Simulation summary

## cubic Ru-Li-Zn compound RuLiZn<sub>2</sub> (space group Fm-3m)
PET-MAD-S 1.6 (machine-learned potential) results
bulk modulus: 118 GPa

## monoclinic Ge<sub>2</sub>Zn<sub>3</sub>O<sub>5</sub> (space group Cm)
DFT-PBEsol results
static permittivity: 12.9

## orthorhombic Zr<sub>2</sub>VB<sub>4</sub> (zirconium vanadium boride) (space group Immm), +2.4% isotropic strain within the (001) plane
DFT-PBEsol results
density of states within about 0.2 eV of the Fermi level: 0.484 states/eV per atom
energy relative to the unstrained cell: 15.53 meV/atom
mean in-plane stress, positive in tension: 9.427 GPa

## tetragonal ScAgCr<sub>2</sub>O<sub>8</sub> (scandium silver chromium oxide) (space group I-4m2), pressurized to 5 GPa
DFT-r2SCAN results
calculated band gap: 0.62 eV

## trigonal CsCaLaI<sub>6</sub> (cesium calcium lanthanum iodide) (space group P312)
DFT-HSE06 results
remark: doubtful: it includes the strain energy of another functional's geometry
energy of formation: -1.84 eV/atom

## triclinic gold oxychloride (AuOCl) (space group P-1)
r²SCAN+D3(BJ) results
lowest optical phonon at the zone centre (negative if imaginary): 99.48 cm⁻¹

## monoclinic CsVBr<sub>6</sub> (cesium vanadium bromide) (space group C2/m), with the lattice vectors of CsVCl<sub>6</sub>
DFT-PBEsol results
density of states within about 0.2 eV of the Fermi level: 0.259 states/eV per atom

## trigonal Cd<sub>4</sub>SSe<sub>3</sub> (space group P3m1)
DFT-HSE06 results
calculated smallest direct gap: 1.630 eV

## tetragonal LaCu<sub>2</sub>SnGe (lanthanum copper tin germanide) (space group I4mm)
DFT-r2SCAN results
density of states within about 0.2 eV of the Fermi level: 0.294 states/eV per atom
Drude plasma energy (mean over directions): 4.910 eV
Drude plasma energy (in the basal plane): 4.827 eV
Drude plasma energy (along c): 5.072 eV
resistivity times mean free path, ρλ (mean over directions): 16.57 10⁻¹⁶ Ω m²
resistivity times mean free path, ρλ (in the basal plane): 17.57 10⁻¹⁶ Ω m²

## B2BrI5 (space group Pm), at 8 GPa
TASK results
calculated smallest direct gap: 2.574 eV

## trigonal yttrium orthoaluminate (YAlO<sub>3</sub>) (space group P3m1), -1% isotropic strain within the (0001) plane
DFT-r2SCAN results
strain normal to the (0001) plane: 1.339 %

## CsLiTeBr5Cl (space group P1)
G0W0+BSE results
binding energy of the lowest direct exciton: 1.229 eV
energy of the lowest bright exciton: 3.608 eV
refractive index at 589 nm with excitons: 2.013

## hexagonal ruthenium monoboride (RuB) (space group P-6m2), -2% isotropic strain within the (10-10) plane
PET-OMAD-S (machine-learned potential) results
energy relative to the unstrained cell: 16.18 meV/atom
mean in-plane stress, positive in tension: -12.35 GPa

## monoclinic TaSi<sub>4</sub>C<sub>3</sub>Ge<sub>2</sub> (space group Cm)
PET-OMAD-S (machine-learned potential) results
volume: 14.0 Å³/atom

## tetragonal Ba-Mg-Sn compound BaMgSn (space group P4/nmm)
DFT-r2SCAN results
density: 4.679 g/cm³
mean distance to the nearest neighbour: 3.214 Å
lattice constant a: 4.934 Å
lattice constant c: 8.173 Å
mean distance from the Mg site to its 4 nearest neighbours: 3.009 Å

## Sr2AgAuNi2Si4 (space group C222)
SevenNet-l3i5 (machine-learned potential) results
volume: 18.5 Å³/atom

## KRbH2I4 (space group I422)
DFT-r2SCAN results
hole mass (harmonic mean over directions): 0.842 m_e
highest zone-centre vibration of the computed cell: 754.9 cm⁻¹
energy of mixing from RbHI2 and KHI2 in the I4/mcm structure: 2.236 meV/atom

## rhombohedral Sc-Co-Ir compound Sc<sub>2</sub>Co<sub>3</sub>Ir (space group R-3m)
DFT-HSE06 results
volume: 13.7 Å³/atom

## Lu2AgSn (space group Fm-3m)
PET-OMat-S (machine-learned potential) results
energy of formation: -0.45 eV/atom

## YHTe2 (space group P21/m)
GLLB-SC results
mean electron mass: 0.68 m_e

## Ag2Au (space group I4/mmm), +2% biaxial strain in the (001) plane
DFT-HSE06 results
density of states within about 0.2 eV of the Fermi level: 0.223 states/eV per atom
mean Fermi velocity: 13.04 10⁵ m/s
energy relative to the unstrained cell: 4.875 meV/atom
mean in-plane stress, positive in tension: 2.082 GPa

## hexagonal Ag-Co-Sn compound Ag<sub>2</sub>CoSn (space group P6<sub>3</sub>/mmc)
mTASK results
density of states within about 0.2 eV of the Fermi level: 0.644 states/eV per atom
spin polarisation near the Fermi level: -58.37 %

## Ag2Sn (space group Cmcm)
DFT-PBEsol results
remark: doubtful: it relaxed to a cell whose proportions differ from the given one's by over 8%
density of states within about 0.2 eV of the Fermi level: 0.300 states/eV per atom
Drude plasma energy (mean over directions): 6.128 eV
resistivity times mean free path, ρλ (mean over directions): 12.84 10⁻¹⁶ Ω m²

## hexagonal Hf<sub>2</sub>SiB<sub>6</sub> (space group P6/mmm)
MS2 results
volume: 9.6 Å³/atom